First-principles data

Formula; Space group; Case; measured; Theory; Remark; Result
Ni; Fm-3m; (001) surface, 3.5 Å film; work function = 5.22 eV ((001) face); GGA-PBE; -; work function 5.02 eV
AlInGa4As6; Cm; Si substituting for As (site 3 of 4), 1 in 18; -; GGA-PBEsol; -; "lattice constant a 7.024 Å; lattice constant b 12.13 Å; lattice constant c 7.036 Å; mean distance from the doped site to its 4 nearest neighbours 2.425 Å; change in volume per atom -0.125 %"
Li₃PS₂Se₂; Fmm2; neutral sulfur antisite on the selenium site (S_Se), 32-atom cell, μi = μi(pure element); -; r²SCAN; doubtful: it includes the strain energy of another functional's geometry; defect formation energy -0.36 eV
WMoSe4; P-3m1; neutral W vacancy, 36-atom cell; -; PBE+D3(BJ); -; "mean outward shift of the defect site's first shell of neighbours -0.043 Å; largest shift of a host atom 0.051 Å"
Cd₃S₂Te; P3m1; neutral vacant tellurium site (Vac_Te), -3% biaxial strain in the (0001) plane of the ordered structure, 24-atom supercell, referenced to the pure elements; -; DFT-LDA; -; defect formation energy 1.16 eV
HfO₂ (hafnium oxide); -; (100)-oriented film, ca. 10 Å thick, outermost oxygen exchanged for sulfur; -; HSE06@PBE; -; calculated smallest direct gap 2.688 eV
ilmenite-type zinc metagermanate (112̄0) surface; R3̄; 10.0 Å thick; -; DFT-LDA; doubtful: the cells may differ in a second way, such as a distortion that only some of them made, so their differences needn't come from the stated change; ionization potential 7.60 eV
CsCl (cesium chloride); Cmmm; sulfur replacing chlorine (S_Cl), 6.25% S-doped, under -3% (110) epitaxial strain; -; DFT-LDA; -; "lattice constant a 5.453 Å; lattice constant b 5.767 Å; lattice constant c 3.856 Å; mean distance from the doped site to its 14 nearest neighbours 3.638 Å; change in volume per atom 0.468 %"
HfTi3N4; C2/m; neutral O interstitial, 32-atom cell; -; r²SCAN; -; density of states within about 0.4 eV of the Fermi level 0.358 states/eV per atom
ZrSnSe₂S₂; -; freestanding sheet; -; DFT-LDA; -; work function 6.06 eV
GaBAl₂As₂Sb₂ (010) surface; Cm; 10.0 Å thick; -; r²SCAN; doubtful: it includes the strain energy of another functional's geometry; surface energy 0.64 J/m²
Zr₂Ta₃; R3̄m; -; -; RPBE; doubtful: it includes the strain energy of another functional's geometry; energy of formation 0.16 eV per atom
Li₂AgSn; Fm3̄m; neutral silver antisite on the tin site (Ag_Sn), 32-atom cell, μi = μi(pure element); -; PET-OMat-S (machine-learned potential); -; defect formation energy 0.26 eV
HfZrN2; P4/mmm; (110) surface, 6.9 Å film; -; SevenNet-0 (machine-learned potential); -; surface energy 1.32 J/m²
WMoGeSi₃ (110) surface; P4mm; 4.6 Å thick; -; GGA-PBE; -; work function 4.45 eV
Si₅C₃Ge₂; Cm; -; -; MACE-MPA-0 (machine-learned potential); -; bulk modulus 132 GPa
Co4PdPtNi8; P2/m; -; -; EAM (force field); -; bulk modulus 177 GPa
NbAs₂ (niobium diarsenide); C2/m; (110) surface plane, 9.3 Å thick; -; GGA-PBE; -; density of states within about 0.2 eV of the Fermi level 0.441 states/eV per atom
t-zirconia; -; hydrogen replacing oxygen (H_O), on 1 of 16 sublattice sites; -; GGA-PBEsol; -; "net spin moment of the cell 0.999 μB; largest spin moment on one atom 0.202 μB"
PbHCl; P6₃/mmc; neutral vacant chlorine site (Vac_Cl), 24-atom cell, μi = μi(pure element); -; r²SCAN; doubtful: it includes the strain energy of another functional's geometry; defect formation energy 3.37 eV
InAl4P3As2; R3m; (11-20) surface, 6.0 Å film; -; GGA-PBE; -; surface energy 0.77 J/m²
ZrTiC₂ (010) surface; Pmmn; 9.0 Å thick; -; MACE-MPA-0 (machine-learned potential); -; surface energy 2.03 J/m²
SiGe; I4̄m2; indium replacing silicon (In_Si) (next to 2 Ge and 2 Si), on 1 of 15 sublattice sites; -; PET-MAD-S 1.6 (machine-learned potential); -; substitution energy 0.60 eV
TaW₂Mo₃ (010) surface; Cmm2; 9.0 Å thick; -; MACE-MPA-0 (machine-learned potential); -; surface energy 2.91 J/m²